Simulation summary

Within HSE06, the (100) surface of Sr3BCNCl2 (space group Pnma) (ending in Cl over Cl, from the bulk band edges) is found to have an ionisation energy of 4.93 eV. Within r2SCAN, a (011)-oriented surface of CuLi2O2 (space group Immm) (Li-terminated, with O beneath, from the bulk band edges) is found to have an ionisation energy of 3.32 eV. A (110)-oriented surface of triclinic NiO6V2 (O-terminated, with half a layer of O, O, V and V2O2 beneath, from the bulk band edges) was studied in r2SCAN+U, where its ionisation energy equals 8.47 eV. A (11-1)-oriented surface of CuF4Na2 (space group P2_1/c) (NaF-terminated, with F, F, NaF and 2 Cu beneath, from the bulk band edges) was studied in HSE06, where its ionisation energy equals 7.54 eV. Within r2SCAN+rVV10, a (010)-oriented surface of ordered Cd0.5Zn0.5Se (space group Pmn2_1) (Zn-terminated, with Se beneath, from the bulk band edges) is found to have an ionisation energy of 5.95 eV. A (101)-oriented surface of PS4Tb (space group I4_1/acd) (terminated by 3 S, with Tb2S2 beneath, from the bulk band edges) was studied in r2SCAN (remark: 4f levels left out), where its ionisation energy equals 6.24 eV. The (010) surface of Sr3CaCu4O8 (space group Pmmm) (ending in Cu4O4 over Sr3CaO4, from the bulk band edges) was studied in HSE06, where its ionisation energy equals 6.26 eV. Within HSE06, a (110)-oriented surface of AgAsO5Sn (space group C2/c) (O-terminated, with AgOAs beneath, from the bulk band edges) is found to have an ionisation energy of 7.84 eV.